formula	system	method	remark	result
an O vacancy near the interface of Al2O3 on cation-terminated In0.5Ga0.5As(001)	1.0 Å into the amorphous Al2O3 from interface 1, the upper cation-terminated (001) face of In0.5Ga0.5As against Al2O3, total charge 0, reaction: the O vacancy + H2 → 2 H on its cations	r2SCAN+rVV10	one path at one site in one model; not checked against measurements	IS energy referenced to the separated reactants, neutral site and gas-phase H₂ 0.47 eV; transition-state energy relative to the isolated neutral site and gas-phase H₂ 0.78 eV; energy of the reaction-path end point relative to the neutral site and H₂ at infinite separation -0.89 eV
intact Zr–O bond near the amorphous ZrO₂/amorphous Al₂O₃ interface	1.3 Å into the amorphous ZrO2 from interface 1, total charge 0, reaction: Zr-O + H2 → Zr-H + H-O	RPBE	one path at one site in one model; not checked against measurements	IS energy referenced to the separated reactants, neutral site and gas-phase H₂ 1.60 eV; transition-state energy relative to the isolated neutral site and gas-phase H₂ 1.99 eV; energy of the reaction-path end point relative to the neutral site and H₂ at infinite separation 1.29 eV
O vacancy in the vicinity of the a-SiO₂/a-HfO₂ interface (model no. 2)	0.3 Å into the amorphous HfO2 from interface 1, total charge 0, reaction: the O vacancy + H2 → 2 H on its cations	r2SCAN+rVV10	one path at one site in one model; the H2 is bound to the site; may include a change elsewhere in the stack; the start was held apart, and is no minimum; not checked against measurements	IS energy referenced to the separated reactants, neutral site and gas-phase H₂ 0.76 eV
a-Hf₀.₅Zr₀.₅O₂/a-SiO₂ interface with a nearby oxygen vacancy	1.9 Å into the amorphous SiO2 from interface 1, total charge 0, reaction: Si-Si + H2 → Si-H + H-Si	HISS	one path at one site in one model; may include a change elsewhere in the stack; not checked against measurements	IS energy referenced to the separated reactants, neutral site and gas-phase H₂ 0.09 eV; transition-state energy relative to the isolated neutral site and gas-phase H₂ 3.03 eV; energy of the reaction-path end point relative to the neutral site and H₂ at infinite separation 0.59 eV